First-principles data

According to r2SCAN+rVV10, cubic HfO2(111) (distorted by relaxation) deposited on δ-NbN(100) (remark: it rests on a soft mode; an idealized interface; this method failed its lab check) has a relaxed-ion inverse interface capacitance of -2.0 m²/F and a static EOT adder with relaxed ions of -0.7 Å.